compound, symmetry, system, method, remark, result
SrNiGe, Pnma, "r2SCAN structure, axes b < a < c", HSE06 hybrid DFT, -, "product ρλ of resistivity and mean free path (constant mean free path, along a) 58.4 ×10⁻¹⁶ Ω m²; product ρλ of resistivity and mean free path (constant mean free path, along b) 26.7 ×10⁻¹⁶ Ω m²; product ρλ of resistivity and mean free path (constant mean free path, along c) 27.5 ×10⁻¹⁶ Ω m²; product ρλ of resistivity and mean free path (constant mean free path, from the conductivity's mean over directions) 33.0 ×10⁻¹⁶ Ω m²"
fcc Ir, Fm-3m, "Nb migration by the vacancy mechanism, path: the lowest for long-range travel, on Ir's site, paired with a vacancy of Ir", GGA-PBEsol, a rival form or path lies close; this method missed its lab check, migration barrier at a hydrostatic volume change of -1.5% 2.821 eV; migration barrier at a hydrostatic volume change of +1.5% 2.589 eV; migration barrier at -2% biaxial strain in the (111) plane in the most favourable orientation 2.807 eV; migration barrier at +2% biaxial strain in the (111) plane in the most favourable orientation 2.387 eV; migration barrier at -1% strain under uniaxial stress along [100] in the most favourable orientation 2.629 eV; migration barrier at +1% strain under uniaxial stress along [100] in the most favourable orientation 2.521 eV
GaAs, F-43m, "interstitial zinc at the 30° Shockley partial with an arsenic core, Burgers vector 1/6⟨112⟩, line along ⟨110⟩, glide plane (111), core structure: glide set, with its core atoms paired along the line, one defect per 16.0 Å of line", r2SCAN meta-GGA, not checked against measurements, "transition level above the bulk valence band (+2/0, in the bulk) 0.55 eV"
monoclinic ZrO2, P21/c, "interstitial F next to interstitial H, charge -1, spin 1/2, about C1 symmetry, nucleus: Zr with 7 O at 2.06 to 2.23 Å, 3.42 Å from the atom with the most spin", r2SCAN on HSE06 geometries, "hardly checked against measurements for such a metal; this charge is never the stable one; the orbital term is left out, and may be large; the isotropic part lacks core polarization; in a test radical the isotropic part was over 25% off the all-electron value", axial ⁹¹Zr hyperfine coupling b (A∥ = a + 2b) 1.04 MHz
amorphous indium-zinc oxide (1:3 In:Zn), -, "O atom (bonded to 3 In and 2 Zn; to 2 In and 2 Zn without the defect; 3.94 Å from the defect) at interstitial H (charge +1; as a hydroxyl; nearest metals Zn at 2.3 Å, In at 2.5 Å, Zn at 2.7 Å, Zn at 2.7 Å and Zn at 2.8 Å)", HSE06 on r2SCAN geometries, such values missed their lab check; a learned potential made the glass; includes a lasting rearrangement of the glass, quadrupole coupling C_Q of ¹⁷O -1.45 MHz
glassy InGaZnO4, -, "O atom (bonded to 2 In and 2 Ga; 3.73 Å from the defect) at an O vacancy (charge 0; the missing O was bonded to 3 In and 1 Ga; nearest metals In at 1.7 Å, In at 2.2 Å, Ga at 2.2 Å, In at 2.3 Å and Ga at 3.5 Å)", LAK on r2SCAN geometries, such values missed their lab check; a learned potential made the glass; it may ionize in a larger cell, quadrupole coupling C_Q of ¹⁷O -1.76 MHz
"ZrO2:(In,Nb) in the polar Pca2₁ phase, on 3.12% and 3.12% of cation sites respectively", -, "stress-free, one quasi-random Zr30InNbO64 cell", GGA-PBEsol, -, mean static permittivity (at fixed strain) 26.7; static permittivity along the long axis a (at fixed strain) 23.0; static permittivity along b (at fixed strain) 29.3; static permittivity along the polar axis c (at fixed strain) 27.9
fluorinated (-111) surface of monoclinic HfO2 with 18.3 F atoms per nm², -, "ligand transfer F* + GeCl4 → Cl* + GeFCl3, which hands Cl to a top Hf atom (originally bonded to 5 F and 3 O), 1.31 nm² cell", RPBE//r2SCAN+rVV10, "r2SCAN+rVV10 missed its lab check on barriers; the starting site has a lower form; the surface is metastable, as it has a lower form", activation barrier (from the adsorbed state) 1.59 eV; transition-state energy (relative to the separated reactants) 1.94 eV; reverse barrier (from the adsorbed products) 0.23 eV
"loss of one I atom from adsorbed BI3 to the Cu(111) surface, leaving BI2* and I*", -, -, harmonic transition-state theory on r2SCAN+rVV10//rev-vdW-DF2, the same calculation in rev-vdW-DF2 missed its lab check on barriers, "log10 of the forward rate constant in s⁻¹ (200 °C) 12.4; log10 of the forward rate constant in s⁻¹ (300 °C) 12.4; log10 of the forward rate constant in s⁻¹ (400 °C) 12.4; log10 of the backward rate constant in s⁻¹ (300 °C, per site at unit coverages) 8.3; log10 of the reaction probability per collision from the gas (300 °C) 0.0"
borophosphosilicate glass (BPSG) with 3 B and 2 P atoms per 14 Si atoms (Si28B6P4O75 cell), -, "reaction P-O + H2 → P-H + H-O of one molecule with one P-O bond, at one 1.56 Å bond picked as typical, with the attacked P bonded to 4 O, and the leaving O to 1 P and 1 Si at an angle of 143° to the bond", r2SCAN on r2SCAN+rVV10 geometries, the same calculation in r2SCAN+rVV10 missed its lab check on reaction energies; the glass is a bond-switching model, "reaction energy (from the free gas and the empty glass, negative if favourable) 0.61 eV"
electron-attachment-induced CO loss from gas-phase Ni(C2H4)(CO)2 giving Ni(C2H4)(CO)⁻, -, -, r2SCAN-D4//ωB97X-D3(BJ), not checked against measurements; the double hybrid and the other functionals disagree, thermochemical threshold energy at 0 K 1.33 eV
anatase (TiO2), -, "Fe_Ti center, charge -1, spin 5/2, about D2d symmetry, nucleus: Ti with 6 O at 1.90 to 2.00 Å, 3.03 Å from the atom with the most spin, mean of 4 alike", DD-PBE0 on HSE06 geometries, not checked against measurements, quadrupole coupling eQVzz/h of ⁴⁷Ti -4.16 MHz